Computed values

r2SCAN+rVV10 run on GaN(0001) with 3 F per 4 outermost Ga atoms, after adsorbing 5.7 HF per nm², removal of one surface atom as NH3(g), 1.05 nm² surface cell (remark: not checked against measurements; a rebuilt layer, which a real surface needn't reach; an upper bound; the polar slab has an unscreened field) finished: removal energy (at the easiest site found, with any ligands taken from the surface) = 1.10 eV